| Crystal | Symmetry | Functional | SOC-induced valence-band spin splitting [meV] | Spin splitting ΔCB [meV] |
|---|---|---|---|---|
| indium gallium sulfide (InGaS3) | P1 | r2SCAN with spin–orbit coupling | 0.00 | 0.00 |